Calculated properties

| Crystal | Symmetry | System | Functional | Remark | Result |
|---|---|---|---|---|---|
| As1 Ge5 W3 | C2, #5 | using the Ta3Ge5As cell parameters | r2SCAN | - | average DOS within approximately ±0.2 eV of the Fermi level 0.389 states/eV per atom |
| Mo1 Si2 Ti1 | C2/m, #12 | using the TiNbSi2 cell parameters | optB86b-vdW | - | average DOS within approximately ±0.2 eV of the Fermi level 0.707 states/eV per atom; average band velocity magnitude at EF 4.396 10⁵ m/s |
| C2 N1 V1 Zr2 | I4/mmm, #139 | - | LDA | - | average DOS within approximately ±0.2 eV of the Fermi level 0.591 states/eV per atom; near-EF spin polarization 12.15 %; largest local magnetic moment (spin contribution) 0.171 μB |
| Co3 Pt1 Sc2 | R-3m, #166 | - | WC | - | average DOS within approximately ±0.2 eV of the Fermi level 0.820 states/eV per atom; near-EF spin polarization -38.73 %; largest local magnetic moment (spin contribution) 1.174 μB |
| Au2 Ge2 Y1 | I4/mmm, #139 | using the YPd2Ge2 cell parameters | r2SCAN+rVV10 | - | average DOS within approximately ±0.2 eV of the Fermi level 0.222 states/eV per atom |
| Ga2Al2AsSb3 | P3m1 | - | r2SCAN+SOC | - | average DOS within approximately ±0.2 eV of the Fermi level 0.021 states/eV per atom |
| Cr3Si-type Nb3Si | - | uniaxially strained by +0.5% along [110] | HSE06 | doubtful: the cells may differ in a second way, such as a distortion that only some of them made, so their differences needn't come from the stated change | average DOS within approximately ±0.2 eV of the Fermi level 0.883 states/eV per atom; strain energy Es -3.935 meV atom⁻¹; axial stress under uniaxial loading (tensile positive) 0.370 GPa |
| C2 Co4 Cu1 Fe1 Sc2 | I4/mmm, #139 | pressure: 2 GPa | HSE06 | - | average DOS within approximately ±0.2 eV of the Fermi level 0.378 states/eV per atom |